First-principles data

Calculations on AgRuCl$_{6}$ (#148) with r2SCAN meta-GGA yield a mean Bader basin volume V$_{Bader}$ of Ag of 18.2 Å³, a mean Bader basin volume V$_{Bader}$ of Ru of 12.1 Å³ and a mean Bader basin volume V$_{Bader}$ of Cl of 26.0 Å³.